DFT results

Within SCAN+rVV10, F<sub>8</sub>LaSrY (C2) (remark: doubtful: it includes the strain energy of another functional's geometry) is found to have an enthalpy of mixing ΔH<sub>mix</sub> from the C2/m end members SrY<sub>2</sub>F<sub>8</sub> and SrLa<sub>2</sub>F<sub>8</sub> of 9.168 meV atom⁻¹.